the barium copper oxide Ba2Cu2O5 [Pna21, orthorhombic] was studied in r2SCAN, where its mean phonon frequency (Ba) equals 98 cm-1, its mean phonon frequency (Cu) equals 277 cm-1 and its mean phonon frequency (O) equals 399 cm-1.
Within r2SCAN+rVV10, Bi4GeS7 [P-3m1, trigonal] is found to have an energy above hull of 55 meV/atom, a cohesive energy of 3.36 eV/atom, a density of 6.26 g/cm³ and a formation energy with spin-orbit coupling of -0.269 eV/atom.
Within r2SCAN, Ta2Mo2C3 [C2/m] is found to have a percent change of axes for 1 percent of volume (a) of 0.37, a percent change of axes for 1 percent of volume (b) of 0.30 and a percent change of axes for 1 percent of volume (c) of 0.41.
Positive charge carriers (holes) in monoclinic BiBa2SbO6 was studied in HSE06 + SOC, where its Seebeck coefficient at 900 K (doping 1e+18 per cm³) equals 722 μV/K, its Seebeck coefficient at 900 K (doping 1e+19 per cm³) equals 524 μV/K, its Seebeck coefficient at 900 K (doping 1e+20 per cm³) equals 327 μV/K and its Seebeck coefficient at 900 K (doping 1e+21 per cm³) equals 135 μV/K.